[PET-OMat-S (machine-learned potential)] LiVTe2 [R-3m]: lowest Γ-point phonon frequency excluding acoustic modes (imaginary reported as negative) = 93.90 1/cm
[DFT-r2SCAN] tetragonal PtIrGeSi [P4mm]: density of states within about 0.2 eV of the Fermi energy = 0.346 states/eV per atom, mean magnitude of the group velocity on the Fermi surface = 5.680 10⁵ m/s